| compound | space group | system | theory | remark | result |
|---|---|---|---|---|---|
| gas-phase formation of RuOF2I2 and HF from RuOF3I and HI by protonolysis | - | - | r²SCAN-D4//ωB97X-D3(BJ) | the same calculation in ωB97M-V missed its lab check on activation energies | activation enthalpy at 298 K relative to the separated reactants on the singlet surface 12.8 kJ mol⁻¹ |
| gas-phase formation of InI3 and HCl from InClI2 and HI by protonolysis | - | - | transition-state theory with Eckart tunneling on ωB97M-V//ωB97X-D3(BJ) | this method missed its lab check on rates; overstated, as the saddle lies below the reactants | log₁₀ of the second-order rate constant (cm³ molecule⁻¹ s⁻¹) in the infinite-pressure limit at 100 °C -13.1; log₁₀ of the second-order rate constant (cm³ molecule⁻¹ s⁻¹) in the infinite-pressure limit at 200 °C -13.3; log₁₀ of the second-order rate constant (cm³ molecule⁻¹ s⁻¹) in the infinite-pressure limit at 300 °C -13.3; log₁₀ of the second-order rate constant (cm³ molecule⁻¹ s⁻¹) in the infinite-pressure limit at 400 °C -13.3 |
| oxidation of the Si-Si bond of Si(SiH3)3-SiH3 (Si cluster model) by peracetic acid(aq) with HF(aq) | - | 3 further explicit waters, etchant at 1 mol/L, its parts already together, multistep oxidation | PBE0-D3(BJ)/SMD//B3LYP-D4 | this method missed its lab check | Gibbs free energy of association of the separated reactants into the reactant complex at 25 °C 22.9 kJ mol⁻¹; G_rel of the Si–O bond-forming, H-transfer transition state TS1 (25 °C, zero at separated reactants) 104.7 kJ mol⁻¹; intermediate Gibbs free energy w.r.t. reactants at infinite separation (unbroken bond, 25 °C) 94.2 kJ mol⁻¹; second transition-state free energy at 25 °C for silicon–oxygen bond formation with hydrogen transfer and cleavage of the Si–Si and O–O bonds, referenced to infinitely separated reactants 101.8 kJ mol⁻¹; G(product complex) − G(separated reactants) at 25 °C -424.8 kJ mol⁻¹ |
| Al3Pt2 | No. 164 | suspended (01-12)-oriented film, 0.21 nm in thickness,, 3 atomic layers, 300 K, current along [2-1-10] | RPBE on rescaled r²SCAN geometries | not checked against measurements | ballistic Landauer conductance per unit width at μ − E_F = -0.2 eV 3.31 G₀/nm; ballistic Landauer conductance per unit width at μ − E_F = -0.1 eV 3.53 G₀/nm; ballistic Landauer conductance per unit width at μ − E_F = +0.1 eV 3.81 G₀/nm; ballistic Landauer conductance per unit width at μ − E_F = +0.2 eV 4.03 G₀/nm |
| thermal ALD of Ir on Ir(211) using Ir(CH2CHCH2)3 and H2 | - | doses: 10 Pa for 2 s then 100 Pa for 10 s, with 5 s purges | a mean-field microkinetic model on RPBE//rev-vdW-DF2 (worse than guessing on published processes) | this model missed its lab check; every site acts as a step edge in the model; the precursor already loosens a ligand as it lands; the model has no sink for the precursor's carbon, so any that stays limits growth; self-limited growth | net Ir GPC at 100 °C 0.51 atoms/nm² |
| Mo2C | No. 60 | V_Mo–F complex, F next to 3 Mo and 1 C, including the vacancy's formation, F taken from F2 gas, removed Mo referred to the pure element | r²SCAN | not checked against measurements | solution energy E_sol excluding zero-point energy 0.49 eV; zero-point-corrected energy of solution ΔE_sol 0.52 eV |
| amorphous indium gallium zinc oxide with an atomic ratio of In:Ga:Zn = 1:2:1 | - | O atom (bonded to 2 In and 2 Ga at 1.88 to 2.59 Å), defect-free, quenched sample 8 | HSE06 on r²SCAN geometries | such values missed their lab check; a learned potential made the glass; the sign means little, as η is near 1 | oxygen-17 quadrupolar coupling C_Q 3.50 MHz |
| [Ni(NH3)5(H2O)]³⁺ in aqueous solution | - | octahedral, doublet | ωB97M-V/SMD//B3LYP-D4 with no outer waters | - | IAO net charge q(Ni) 1.45 e; average net charge per ammonia ligand from IAO population analysis 0.29 e; IAO-derived charge of the aquo ligand 0.09 e; intrinsic atomic orbital (IAO) charge of the most positive hydrogen 0.433 e; atomic spin population of nickel 0.86 |
| amorphous In-Ga oxide (In:Ga = 2:1) | - | Ga atom (bonded to 4 O; 2.83 Å from the defect) at interstitial H (charge -1; as a hydroxyl; nearest metals Ga at 2.4 Å, In at 2.7 Å, In at 2.8 Å, Ga at 2.8 Å and In at 3.0 Å) | r²SCAN | such values missed their lab check; a learned potential made the glass; it may ionize in a larger cell; metals trap two of the electrons, and in HSE06 such forms are almost never as stable as charge +1 | gallium-71 quadrupolar coupling C_Q 28.9 MHz; η (EFG) 0.55 |
| β-SiC | - | point defect Fe(Si), 3C polytype, charge +2, spin 1, about Td symmetry, nucleus: Fe with 4 C at 1.91 Å, part of the defect and with the most spin | HSE06 | may be spin-contaminated | ∫(ρ↑ − ρ↓) dV over the atom's Voronoi cell 2.833 electrons; PAW-sphere s spin population of the atom 0.023 electrons; PAW-sphere p spin population of the atom -0.027 electrons; d contribution to the site's PAW-sphere spin magnetisation 2.744 electrons |
| amorphous indium gallium zinc oxide with an atomic ratio of In:Ga:Zn = 4:1:1 | - | Ga atom (bonded to 4 O; 3.19 Å from the defect) at interstitial H (charge -1; as H on metal; nearest metals In at 1.8 Å, Zn at 2.0 Å, In at 2.6 Å, Ga at 3.0 Å and Ga at 3.2 Å) | LAK on r²SCAN geometries | such values missed their lab check; a learned potential made the glass; usually not the lowest form at this charge | gallium-71 quadrupolar coupling C_Q 11.4 MHz |
| Si | - | Au(Si)–Se(Si) pair, charge +2, spin 1/2, about Cs symmetry, nucleus: Au with 3 Si at 2.41 to 2.43 Å and 1 Se at 2.71 Å, part of the defect, 2.41 Å from the atom with the most spin | r²SCAN on HSE06 geometries | - | ∫(ρ↑ − ρ↓) dV over the atom's Voronoi cell 0.166 electrons |
| monoclinic HfO2 | P21/c | As on O's site, threefold O site, charge +5, As relaxed off the site, like an interstitial beside a vacancy | r²SCAN | - | As–O distance (5th nearest O among the neighbors of As and of its original site) 3.29 Å; As–O stretching force constant for the 5th nearest O among the neighbors of As and of its initial site -0.6 eV/Å²; As–O distance (6th nearest O among the neighbors of As and of its original site) 3.29 Å; As–O stretching force constant for the 6th nearest O among the neighbors of As and of its initial site 0.1 eV/Å²; interatomic distance from As to its 3rd nearest Hf among the neighbours of As and of its original site 3.62 Å; stretching constant k(As–Hf) for the 3rd nearest Hf among atoms neighboring As or its starting site 1.3 eV/Å² |
| short-circuited Ir(111)/Hf0.5Zr0.5O2(111)/Ir(111) capacitor with the film in the ferroelectric Pca2_1 phase | - | 6 cation planes thick, ordered alloy, fcc Ir strained to fit the film, abrupt single-domain model, polarization counted from cubic fluorite, with 1/2 O removed and 1/2 N added for each outermost cation at its top interface, polarized toward the top interface | TASK on r²SCAN+rVV10 geometries | not checked against measurements | ΔΦ_Bn (top interface, vs. stoichiometric interface) -0.60 eV |
| clean Ge(001)-2×1 | - | neutral Se atom on Ge's site, 1.28 nm² cell | rev-vdW-DF2//r²SCAN+rVV10 | r2SCAN+rVV10 missed its lab check; may include the trapping of the dopant's carrier | E(top layer) − E(layer 9) -2.50 eV; energy change on moving the atom from the ninth to the second layer -1.05 eV; segregation energy to the 3rd atomic layer from the 9th, between the dimer rows (negative = energetically favored) -0.40 eV; segregation energy from layer 9 to layer 3 (beneath a dimer row), negative if favorable -0.92 eV; energy change on moving the atom from the ninth to the fourth layer, between dimer rows -0.36 eV; ΔE_seg (L9 → L6), <0 favourable -0.17 eV |
| GaAs | - | C(As)–V(As) pair, charge +1, spin 1/2, about Cs symmetry, nucleus: Ga with 3 As at 2.41 Å, 4.27 Å from the atom with the most spin, mean of 2 alike | PBEsol on HSE06 geometries | this charge is never the stable one | ∫(ρ↑ − ρ↓) dV over the atom's Voronoi cell 0.128 electrons |
| monoclinic Hf0.5Zr0.5O2 (P21/c) alloyed with Sr and W at 3.12% and 3.12% of the metal sites, respectively | - | stress-free, one quasi-random Hf15Zr15SrWO64 cell | GGA-PBEsol | - | average low-frequency dielectric constant at constant strain 20.3; minimum principal value of the static relative permittivity tensor at fixed strain 16.5; intermediate principal value of the clamped static dielectric tensor 21.2; maximum principal value of the clamped static dielectric tensor (constant strain) 23.2 |
| reaction HOCl + SiH(OH)2(GeH3) → HCl + SiH(OH)2(OGeH3) in aqueous solution | - | undissociated molecules at 1 mol/L in pure water, no explicit solvent | DLPNO-CCSD(T)/CBS//B3LYP-D4 plus ωB97M-V/SMD solvation | checked against only a few measurements | free-energy change ΔG from reactants to products at 25 °C -391.4 kJ mol⁻¹ |
| SiH3Br adsorbed on Si-terminated HfSi(210) (axes b < c < a) | - | - | detailed balance with unit sticking on RPBE//rev-vdW-DF2 | the same calculation in rev-vdW-DF2 missed its lab check on binding energies; some starts fell apart, so it may be short-lived | desorption rate constant at 200 °C, log10(k/s⁻¹) 8.2; desorption rate constant at 300 °C, log10(k/s⁻¹) 9.7; desorption rate constant at 400 °C, log10(k/s⁻¹) 10.7 |
| isolated Mo adatom at the A step of stepped Pt(111) (square microfacet) | - | - | GGA-PBEsol | the adatom is metastable, as it's lower once it enters or rearranges the surface; functionals disagree on its spin | total-energy difference, adatom at the base of the step minus adatom on the terrace -1.500 eV |
| cubic ZnS (F-43m) with I at 3.12% of the S positions and a dopant density of 8.0 × 10²⁰ /cm³ | - | periodic array of neutral dopants, at the undoped r2SCAN lattice, no spin-orbit coupling | TASK on r²SCAN geometries | not checked against measurements; the sampled k-points may miss some valleys | Fermi level position above the CBM 0.814 eV |
| pristine Mo(110) | - | Si atom (bonded to 4 Mo of the surface) of reacted SiI4 (split into Si (on Mo) and 4 × I (on Mo)), coverage 0.89 per nm² | PBEsol ΔSCF on r²SCAN+rVV10 geometries | not checked against measurements; other products may be lower | Si 2p3/2 BE shift from Si with 4 bonded I neighbors in SiI4 vapor (WF of the adsorbate-free surface added) -5.50 eV |
| 2H-WSe2 | P63/mmc | vacancy of Se, net spin 0 μB at charge 0 and 1 μB at charge -1 | HISS + one-dimensional multiphonon theory with HSE06 coupling | from an extrapolated curve; such values missed their lab check badly, and real capture can be far faster | σ_n(T = 300 K) for direct multiphonon capture of an electron at a defect of charge 0 4.2e-18 cm² |
| fluorinated wurtzite ZnO(10-10), with 11.9 F per nm² | - | C atom (in C2H6Ga; bonded to 3 H and Ga; one of 2 alike) of reacted GaMe3 (split into C2H6Ga (on F and O) and CH3 (on Zn)), coverage 0.75 per nm² | r²SCAN ΔSCF on r²SCAN+rVV10 geometries | not checked against measurements; the surface is metastable, as it has a lower form; other products may be lower | C 1s XPS chemical shift vs. gas-phase Ga(CH3)3 (C bonded to 3 H and Ga) 0.22 eV; ΔE_IS(C 1s) vs. C bonded to 3 H and Ga in gaseous GaMe3 1.26 eV; C 1s core-level shift, final-state (screening) term, referenced to C bound to 3 H and Ga in gaseous Ga(CH3)3 -1.04 eV |
| monoclinic ZrO2 | No. 14 | point defect Se(O), on the O site with 4 Zr neighbours at a mean 2.21 Å, net spin 0 μB at charge +6 and 1 μB at charge +5, in a metastable form at charge +6 | HISS | it has rearranged away from the named sites; one charge is never the lowest (negative U); an unsure charge correction; the host also self-traps holes; such values missed their lab check | vertical optical transition energy for hole ionization at q = +6 4.74 eV |
| OSG (SiCOH) with one methyl group per Si atom (modeled as Si22C22O33H66) | - | reaction Si-O + H2S → Si-SH + H-O of one molecule with one Si-O bond, at one 1.65 Å bond picked for a low product, with the attacked Si bonded to 3 O and 1 C, and the leaving O to 2 Si at an angle of 128° to the bond | r²SCAN+rVV10 | the glass is a bond-switching model | zero-point contribution to the precursor-state energy (referenced to the gas-phase molecule and pristine glass) 0.07 eV; ZPE(products) − ZPE(free reactant molecule) − ZPE(empty glass) 0.13 eV |
| SiH3CH3 on Ru/Si-terminated RuSi(110) (CsCl type) with 13.4 O/nm² precoverage | - | 0.97 nm² cell | r²SCAN+rVV10//rev-vdW-DF2 | the same calculation in rev-vdW-DF2 missed its lab check on clean surfaces; the surface itself rearranges; the layer rearranges into a lower form than its reference; it may split as it lands; may include a further rebuilding of the surface | adsorption energy E_ads (negative = bound) -0.32 eV |
| cubic BN (F-43m) with a 6.25% Zn fraction on the B sublattice (5.3×10²¹ cm⁻³) | - | periodic array of neutral dopants, at the undoped r2SCAN lattice, no spin-orbit coupling | r²SCAN | not checked against measurements | calculated E_g (undoped host) 4.990 eV |
| Co(iPr-amd)2 plus H2O2 thermal ALD route to Co on Co(0001), precursor dosed first | - | doses: 10 Pa for 2 s then 100 Pa for 10 s, with 5 s purges, iPr-amd: N,N'-diisopropylacetamidinate | a mean-field microkinetic model on optB88-vdW//rev-vdW-DF2 (worse than guessing on published processes) | this model missed its lab check; the precursor already loosens a ligand as it lands; the model has no sink for the precursor's carbon, so any that stays limits growth; no sign that the precursor is stable; saturation is unsure, as dense layers rebuild the surface | top of the ALD temperature window over a 50 to 400 °C sweep 400 °C |
| COOH adsorbed on Ru(10-15) precovered with 2.4 Me-amd per nm² | - | 1.69 nm² cell, Me-amd: N,N'-dimethylacetamidinate | optB88-vdW//rev-vdW-DF2 | the same calculation in rev-vdW-DF2 missed its lab check on clean surfaces | E_form (ref. H2O(g), CH4(g), H2(g)) 0.64 eV |
| amorphous In-Zn mixed oxide with a molar In-to-Zn ratio of 2:1 | - | O atom (bonded to 2 In and 1 Zn; 2.82 Å from the defect) at interstitial H (charge -1; as H on metal; nearest metals Zn at 1.7 Å, In at 2.0 Å, Zn at 2.5 Å, In at 3.1 Å and In at 3.3 Å) | HSE06 on r²SCAN geometries | such values missed their lab check; a learned potential made the glass; usually not the lowest form at this charge; includes a lasting rearrangement of the glass | oxygen-17 quadrupolar coupling C_Q 5.54 MHz |
| hydroxyl-terminated α-Al2O3(0001) (15.3 μ-OH/nm²) | - | band of the symmetric C-H stretch of CH3 bonded to C (mixed with the antisymmetric C-H stretch of CH2 bonded to two C; one mode per cell) at the reacting site after the step O-H* + Ru(EtCp)2 → O-Ru(EtCp)* + EtCpH, 1.4 nm² cell | rev-vdW-DF2 | not checked against measurements; the product may have lower forms | infrared band strength per cell for out-of-plane polarisation 0.0 km/mol |